Computed values

MgZnO2 in P3m1, N substituting for O (next to 3 Mg and 1 Zn), under +0.8% of biaxial strain in the (0001) plane, 16.7% N by revPBE → calculated largest spacing between adjacent energy levels near the Fermi level 1.298 eV, calculated HOMO-LUMO gap 0.000 eV; vs experimental value: Mg0.5Zn0.5O (alloy): band gap = 4.5 eV (film)
rock-salt NaI by DFT-r2SCAN → length of lattice vector a 6.462 Å, ρ_calc 3.690 g/cm3, mean distance to the closest neighbouring atom 3.231 Å, average bond length from Na to its 6 closest atoms 3.231 Å; vs experimental value: a = 6.473 Å (fcc, 298 K), density = 3.67 g/cm³
TiW₃ in No. 12, (100) face, 8.9 Å thick by DFT-PBEsol → surface formation energy 3.23 J/m2
Mg₂MnSe₃ in No. 12, antimony on the selenium site (site 2 of 2), 1 out of 18 by RPBE (remark: doubtful: it includes the strain energy of another functional's geometry) → substitutional energy 2.93 eV